Calculated properties

Crystal, Case, Method, Einstein frequency along the stiffest axis (all other atoms fixed) [cm-1]
monoclinic zirconium dioxide, "Ca-for-Zr substitution adjacent to a C-for-O substitution (Ca_Zr–C_O), charge -2, at a 3-fold site of O, C1 symmetry, atom: the defect's C, with 1 O and 3 Zr as neighbours", HSE06 at r2SCAN's lattice, 742